Simulation summary

According to DFT-HSE06, S in place of Si at the interface of NiSi(010) on Si(001) (1.69×10¹⁴ per cm²) (remark: a nearly equal site gives another shift; this method puts another site lower; an idealized interface; the same calculation in r2SCAN failed its lab check) has a site energy w.r.t. the main interface site (substitutional, bulk-like Si) of 1.54 eV, a solute energy relative to the main interface site (Si site, third atomic layer on the Si side) of 0.61 eV, an E(Si site, 2nd atomic layer of Si) − E(main interface site) of 0.00 eV, an energy with respect to the main interfacial site when replacing silicon in the first atomic layer of NiSi of -0.10 eV and a dopant energy on the Si sublattice deep inside NiSi, relative to the primary interface site of 1.15 eV.

According to r2SCAN+rVV10, the cubic LaSn₃(110)/cubic SiGe(110) interface has a shortest interfacial contact distance of 2.68 Å and an interfacial dipole shift of -0.84 eV.

At the HSE06 + SOC level, the interface of MgTe₀.₆₂₅S₀.₃₇₅ with Cd₀.₀₆₂₅Zn₀.₉₃₇₅Te, (001) orientation, at the in-plane lattice constant of ZnTe shows a ΔEc (Cd0.0625Zn0.9375Te relative to MgTe0.625S0.375) of -0.024 eV, a ΔEv (MgTe0.625S0.375 relative to Cd0.0625Zn0.9375Te) of -0.801 eV, a calculated band gap Eg of MgTe0.625S0.375 of 2.740 eV and a calculated band gap Eg of Cd0.0625Zn0.9375Te of 1.915 eV.

According to r2SCAN+rVV10, the monoclinic Bi₂O₃(010)/rhombohedral CuAlO₂(011̄2) interface has a work of separation (WoS) of 0.55 J m⁻², a shortest interfacial contact distance of 1.89 Å and an interfacial dipole shift of -0.60 eV.

According to a dielectric-dependent hybrid + SOC, the interface of KTaO₃ with LaSc₀.₇₅Al₀.₂₅O₃, (001) orientation, at the in-plane lattice constant of KTaO₃ has a ΔEv (KTaO3 relative to LaSc0.75Al0.25O3) of -0.087 eV, a calculated band gap Eg of KTaO₃ of 3.775 eV and a calculated band gap Eg of LaSc0.75Al0.25O3 of 6.283 eV.

According to r2SCAN+rVV10, the orthorhombic WTe₂(001)/trigonal Mg₃Sb₂(101̄1) interface has a shortest interfacial contact distance of 2.98 Å and an interfacial dipole shift of 0.61 eV.

At the r2SCAN with HSE06 band edges level, the V₄As₃/InGaP₂(110) contact (remark: this method failed its lab check) shows an n-type Schottky barrier of 0.85 eV and a p-type Schottky barrier of 0.89 eV.

According to r2SCAN+rVV10, the orthorhombic CuSbS₂(001)/cubic PbS(111) interface has a work of separation (WoS) of 0.32 J m⁻², a shortest interfacial contact distance of 3.32 Å and an interfacial dipole shift of 0.18 eV.

At the DFT-r2SCAN level, LuSi on Si(110), with segregated F shows an interfacial energy γ of -0.44 J m⁻².

According to DFT-r2SCAN, an amorphous Sn₀.₄Zr₀.₆O₂/3C-SiC stack (remark: a learned potential made the glass; this method failed its lab check) has a density of the dielectric of 5.477 g/cc and an ion-clamped dielectric constant of the insulator of 4.143.

At the DFT-r2SCAN level, the amorphous Al₂O₃/Ta₃In interface (remark: a learned potential made the glass; this method failed a lab check: effective work function on HfO₂) shows an effective workfunction Φ_eff of 4.098 eV.

According to HSE06 + SOC, In0.3125Al0.3125Ga0.375P/GaAs0.75P0.25 on GaAs0.75P0.25(001) has a ΔEc (GaAs₀.₇₅P₀.₂₅ relative to In₀.₃₁₂₅Al₀.₃₁₂₅Ga₀.₃₇₅P) of 0.025 eV, a ΔEv (In₀.₃₁₂₅Al₀.₃₁₂₅Ga₀.₃₇₅P relative to GaAs₀.₇₅P₀.₂₅) of -0.544 eV, a calculated band gap Eg of In₀.₃₁₂₅Al₀.₃₁₂₅Ga₀.₃₇₅P of 2.155 eV and a calculated band gap Eg of GaAs₀.₇₅P₀.₂₅ of 1.636 eV.

At the r2SCAN+rVV10 level, the tetragonal HfSiS(001)/monoclinic TaS₃(102̄) interface shows a work of separation (WoS) of 0.27 J m⁻², a shortest interfacial contact distance of 2.79 Å and a contact potential difference of -0.08 eV.

According to DFT-r2SCAN, the Ba/diamond(001) contact has an interfacial energy γ of 3.62 J m⁻².

At the r2SCAN+rVV10 with HSE06 band edges level, orthorhombic InGaN₂(100) [wurtzite (11-20)] on top of antifluorite K₂Te(110) shows a ΔEv (InGaN₂ relative to K₂Te) of -0.04 eV and a ΔEc (InGaN₂ relative to K₂Te) of -1.22 eV.

According to r2SCAN+rVV10, the B1 TbTe(100)/monoclinic La₂SiO₅(010) interface has a shortest interfacial contact distance of 2.13 Å and an interfacial dipole shift of 1.71 eV.

According to r2SCAN+rVV10 with HSE06 band edges, P4/mmm BaNb4O6(001) on Fm-3m LaN(100) (remark: this method failed a lab check: a barrier's change between two metals on one substrate) has an n-type Schottky barrier of -0.31 eV and a p-type Schottky barrier of 0.96 eV.

At the DFT-HSE06 level, Cl_i at the Al₀.₂₅Ga₀.₇₅As/GaAs(001) heterointerface (impurity sheet density 1.56×10¹⁴ cm⁻²) shows an interface segregation energy with respect to a bulk-like site in Al₀.₂₅Ga₀.₇₅As of -0.04 eV and a change in the band offsets of Al₀.₂₅Ga₀.₇₅As relative to GaAs of 0.04 eV.

According to r2SCAN+rVV10 with HSE06 band edges, cubic SiGe(110) on top of orthorhombic Pb₃O₄(100) has a ΔEv (SiGe relative to Pb₃O₄) of 1.19 eV and a ΔEc (SiGe relative to Pb₃O₄) of 0.46 eV.

At the r2SCAN+rVV10 with dielectric-dependent hybrid r2SCAN band edges level, tetragonal AlInP₂(112) [zincblende (110)] on top of tetragonal Ga₂AsP(112) [zincblende (110)], lattice match 2 (remark: not checked against measurements) shows a ΔEv (AlInP₂ relative to Ga₂AsP) of -0.47 eV and a ΔEc (AlInP₂ relative to Ga₂AsP) of 0.05 eV.

At the r2SCAN+rVV10 level, Sn(100)/ThH2-structured Pt₂Si(112) (remark: this method failed its lab check) shows an interfacial cleavage energy of 1.73 J m⁻², a min(W_sep, 2γ_metal) of 1.19 J m⁻² and a wetting angle θ of 0 degrees.

According to r2SCAN+rVV10, Mo(110) on CaTiO3(001) (orthorhombic perovskite structure) (remark: this method failed a lab check: a work of adhesion's change between two substrates) has an interfacial cleavage energy of 1.96 J m⁻², a min(W_sep, 2γ_metal) of 1.96 J m⁻² and a wetting angle θ of 115 degrees.

According to DFT-HSE06, P-4m2 Si3Ge(112) [diamond structure (110)] on F-43m CuBr(110) (remark: this method missed its lab check) has a ΔEv (Si₃Ge relative to CuBr) of 0.44 eV and a ΔEc (Si₃Ge relative to CuBr) of -0.90 eV.

According to DFT-r2SCAN, an amorphous Ga₀.₇Ti₀.₃O₁.₆₅/GaN stack (remark: a learned potential made the glass) has a density of the dielectric of 4.317 g/cc and an ion-clamped dielectric constant of the insulator of 3.647.